Calculated properties

Task: estimate the ωB97M-V//ωB97X-D3(BJ) result for gaseous FeCp(OH) (name: (cyclopentadienyl)(hydroxo)iron) (remark: not checked against measurements; a ground state's spin is unsure; spin-contaminated).
Answer: adiabatic ionization energy (AIE) 7.95 eV

Task: estimate the HSE06-D3(BJ)//r2SCAN+rVV10 result for the reaction Ru(tmm)(CO)3 → Ru(tmm)(CO)2* + CO (Ru(tmm)(CO)3 = tricarbonyl(trimethylenemethane)ruthenium) at a full inhibitor layer of HCOOH (bound by HCOOH + OH* → CHO2* + H2O; 1.4 per nm²) on methylated amorphous SiO2 with 2.8 Si-CH3/nm² and 1.4 OH/nm² (model of SiOCH) (1.45 nm² cell) (remark: not checked against measurements; one patch of a glass that a learned potential made; the slab may have a lower form).
Answer: ΔE_rxn (separated reactants → adsorbed products) 0.84 eV and reaction energy to the fully separated products, referenced to the separated reactants 1.09 eV

Q: What does DFT (r2SCAN) give for the V_O-2H complex in a-InGaO with In:Ga = 1:5 (remark: a learned potential made the glass; not checked against measurements)?
A: The site-to-site standard deviation of the H incorporation energy into the vacancy from H2 gas, per H, q = 0 (empty) and q = 0 (filled), E_F at the CBM is 0.10 eV and the site-to-site standard deviation of the H incorporation energy into the vacancy from H2 gas, per H, q = +2 (empty) and q = 0 (filled), E_F at the CBM is 0.40 eV.

Task: estimate the LAK on r2SCAN geometries result for an O atom (bonded to 2 Ga and 1 Zn; 3.12 Å from the defect) at an O vacancy (charge 0; the missing O was bonded to 1 In, 1 Ga and 1 Zn; nearest metals Zn at 1.5 Å, Ga at 1.6 Å, In at 2.5 Å, Ga at 3.1 Å and Ga at 3.1 Å) in non-crystalline In–Ga–Zn oxide with [In]:[Ga]:[Zn] = 1:3:2 (remark: such values missed their lab check; a learned potential made the glass).
Answer: ¹⁷O C_Q 4.48 MHz

Task: estimate the PBEsol ΔSCF on r2SCAN+rVV10 geometries result for a surface Cu atom (bonded to 9 Cu, and to Zn of the adsorbate; level with the adsorbate-free surface's top heavy atom; one of 3 alike) beside intact adsorbed ZnCl2 on adsorbate-free Cu(111) (coverage 1.14 per nm²) (remark: its lab check passed, but had no case like this; at best metastable, as a reacted form is lower).
Answer: Cu 2p3/2 XPS peak position on a Fermi-referenced binding-energy scale calibrated with one measured line 932.71 eV and Cu 2p3/2 binding energy shift relative to the substrate peak -0.10 eV

Q: What does LAK on r2SCAN geometries give for an O atom (bonded to 1 In, 1 Ga and 1 Zn; 3.49 Å from the defect) at an O vacancy (charge +2; the missing O was bonded to 3 In; nearest metals In at 2.1 Å, In at 2.2 Å, In at 2.2 Å, Zn at 3.0 Å and In at 3.2 Å) in amorphous InGaZnO4 (remark: such values missed their lab check; a learned potential made the glass)?
A: The ¹⁷O C_Q is 4.77 MHz.

Q: What does ωB97M-V//ωB97X-D3(BJ) give for the gas-phase dissociation AlH(NMe2)2⁺ → Al(NMe2)2 + H⁺ (remark: not checked against measurements)?
A: The fragmentation energy at 0 K is 9.54 eV.

Task: estimate the RPBE + transition-state theory with r2SCAN vibrations result for Si_ad on Si-terminated C40-TaSi2(10-10) (top atoms shifted to the lowest form found in the cut's own cell) (remark: the same calculation in r2SCAN missed its lab check on pure metals' adatoms; its lowest form is Si vacancy plus 2 × Si adatom; a lower path may exist; this form of the face wouldn't be stable in equilibrium).
Answer: decimal logarithm of the defect diffusivity in cm²/s for surface migration across [010] at 300 °C -12.2

Task: estimate the CCSD(T)//ωB97X-D3(BJ) result for gaseous TaOBr (name: bromooxotantalum) (remark: not checked against measurements).
Answer: negative-ion vertical detachment energy 2.07 eV

Task: estimate the a mean-field microkinetic model on r2SCAN+rVV10//rev-vdW-DF2 (worse than guessing on published processes) result for thermally activated (plasma-free) ALD of CoSi on CoSi(100) exposing both Co and Si, half-cycles in the order CoCl2, SiH3N(CH3)2 (doses: 10 Pa for 2 s then 100 Pa for 10 s, with 5 s purges) (remark: this model missed its lab check; growth from the precursor alone may be false; some by-products' volatility is assumed; saturation is unsure, as dense layers rebuild the surface; the slab's lower magnetic state isn't used; no growth of CoSi, with solid C favoured; that may be false, as this functional puts deposition too far uphill).
Answer: net growth per cycle (GPC) of Co at 200 °C 0.065 atoms/nm² and net growth per cycle (GPC) of Si at 200 °C 0.13 atoms/nm²

Q: What does B2GP-PLYP-D3(BJ)//ωB97X-D3(BJ) give for gaseous MoCl2(OEt) (name: dichloro(ethoxo)molybdenum) (remark: not checked against measurements)?
A: The vertical IP is 8.36 eV, the adiabatic ionization energy (AIE) is 7.71 eV, the EA_vert is 0.90 eV, the electron affinity (adiabatic) is 1.60 eV and the negative-ion vertical detachment energy is 2.56 eV.

Q: What does ωB97M-V/SMD//B3LYP-D4 give for the second transition state in the aqueous cleavage of the Si-H bond of Si(SiH3)(NH2)(OH)-H (a cluster model of silicon with nitrogen) by HF2⁻ (3 further explicit waters, etchant at 1 mol/L, associative path; at this point: Si-O forms and H transfer)?
A: The Wiberg bond order (WBO) of the silicon–hydrogen bond to the leaving group is 0.82, the IAO charge on the central Si atom is 1.24 e, the q_IAO(leaving H) is -0.25 e and the Si-O Wiberg bond order (forming bond) is 0.16.

Q: What does transition-state theory on r2SCAN+rVV10 give for the reaction RuCp2 → C10H9Ru* + H* (by C-H scission; RuCp2 = bis(cyclopentadienyl)ruthenium) on clean molybdenum (110) surface (1.12 nm² cell, gas at 10 Pa) (remark: this method missed its lab check on sticking probabilities; crowded by its periodic images)?
A: The log10 of the backward rate constant (s⁻¹) at 250 °C is 3.7 and the log10 of the reaction probability at 250 °C is 0.0.

Q: What does DFT (PBEsol) give for the exchange of a host Si atom with a neighboring Si vacancy in cubic RhSi (#198) (2.9 Å jump with fractional vector 0.18, 0.32, 0.5) (remark: not checked against measurements)?
A: The migration barrier is 0.81 eV.

Task: estimate the RPBE-D3//r2SCAN+rVV10 result for HI adsorbed on Si(100)-(2×1), with one OH and one H on each dimer, and every OH on the same side of the row (coverage 0.85 per nm², reacted: split into I (on Si) and H (on Si), 1 I-H bond opened) (remark: not checked against measurements; other products may be lower).
Answer: reactive adsorption energy from the gas (negative if exothermic) -0.43 eV

Task: estimate the rev-vdW-DF2 result for the reaction RuO(tmm)* → RuO* + tmm* on Ru(10-11) (tmm: trimethylenemethane) (remark: this method puts whole depositions too far uphill).
Answer: Δ_rE for separately adsorbed species 0.08 eV